Computed values

SrHI in P-6m2
functional: r2SCAN+rVV10
theoretical density: 4.74 g/cc
atomisation energy per atom: 3.25 eV/atom
lab value: SrHI (PbClF type, P4/nmm): density = 4.43 g/cm³ (298 K)

SrOs<sub>2</sub>Ge<sub>2</sub> in No. 139
functional: r2SCAN
theoretical density: 10.65 g/cc
formation energy with respect to competing phases: 82 meV per atom
atomisation energy per atom: 5.42 eV/atom
DOS at the Fermi level: 0.52 per eV per atom

Hg<sub>2</sub>P<sub>3</sub>Cl in No. 15
functional: r2SCAN+rVV10
theoretical density: 6.70 g/cc
formation energy with respect to competing phases: -44 meV per atom
atomisation energy per atom: 2.55 eV/atom

β-Li<sub>3</sub>PO<sub>4</sub> in No. 31
functional: r2SCAN
theoretical density: 2.51 g/cc
formation energy with respect to competing phases: -151 meV per atom
atomisation energy per atom: 5.02 eV/atom
lab value: density = 2.46 g/cm³ (lithiophosphate, measured specific gravity)

Cu3NbSe2S2 in Cmm2
functional: r2SCAN+rVV10
theoretical density: 4.98 g/cc
formation energy with respect to competing phases: -1 meV per atom
atomisation energy per atom: 4.48 eV/atom

Ti<sub>4</sub>Tc in No. 63
functional: r2SCAN
theoretical density: 5.88 g/cc
formation energy with respect to competing phases: 12 meV per atom
atomisation energy per atom: 5.25 eV/atom
DOS at the Fermi level: 1.04 per eV per atom

AgIF<sub>4</sub> in No. 140
functional: r2SCAN+D4
theoretical density: 5.27 g/cc
formation energy with respect to competing phases: 76 meV per atom

LaNi<sub>2</sub> in No. 139
functional: PBE
theoretical density: 7.54 g/cc
formation energy with respect to competing phases: 60 meV per atom
atomisation energy per atom: 4.86 eV/atom
DOS at the Fermi level: 0.60 per eV per atom

Zr<sub>2</sub>NCl<sub>2</sub> in No. 164
functional: r2SCAN
theoretical density: 4.77 g/cc
formation energy with respect to competing phases: -9 meV per atom
DOS at the Fermi level: 0.24 per eV per atom

wurtzite BP in P63mc
functional: r2SCAN
theoretical density: 2.97 g/cc
formation energy with respect to competing phases: 14 meV per atom
atomisation energy per atom: 5.26 eV/atom
lab value: BP (F-43m): density = 2.9 g/cm³, cohesive energy = 5.04 eV per atom (heats of formation)

WO<sub>3</sub> in No. 161
functional: LDA
theoretical density: 7.29 g/cc
lab value: WO3 (monoclinic, P21/c): density = 7.2 g/cm³

Pt<sub>2</sub>InS<sub>3</sub> in No. 164
functional: r2SCAN
theoretical density: 8.53 g/cc
formation energy with respect to competing phases: 95 meV per atom
atomisation energy per atom: 4.30 eV/atom
DOS at the Fermi level: 0.26 per eV per atom

Cs4CaF6 in R-3m
functional: r2SCAN
theoretical density: 4.09 g/cc
formation energy with respect to competing phases: 44 meV per atom
atomisation energy per atom: 4.13 eV/atom

Nb<sub>3</sub>V<sub>4</sub>Pd in No. 229
functional: LDA
theoretical density: 8.50 g/cc
DOS at the Fermi level: 0.85 per eV per atom

Na<sub>2</sub>Te<sub>3</sub> in No. 71
functional: r2SCAN+rVV10
theoretical density: 4.69 g/cc
formation energy with respect to competing phases: 46 meV per atom
atomisation energy per atom: 2.61 eV/atom

alpha′-Ca(BH<sub>4</sub>)<sub>2</sub> in No. 122
functional: r2SCAN
theoretical density: 1.05 g/cc
formation energy with respect to competing phases: 27 meV per atom
atomisation energy per atom: 3.39 eV/atom
lab value: Ca(BH4)2 (phase not stated): density = 1.069 g/cm³